Simulation summary

Formula, Space group, Method, B0 [GPa]
LaIrAl6, #123, SevenNet-0 (machine-learned potential), 92